Simulation summary

At the ωB97M-V//r²SCAN+rVV10 level, the reaction SiMe3(OMe) → SiMe3* + OMe* (with further changes of bonds; SiMe3(OMe) = methoxytrimethylsilane) on amorphous HfO₂ with 6.7 OH/nm² (1.19 nm² supercell) (remark: r2SCAN+rVV10 missed its lab check on barriers; a lower path may exist; one patch of a glass that a learned potential made) shows an activation barrier relative to the adsorbed state of 1.38 eV and a TS energy relative to separated reactants of -0.04 eV.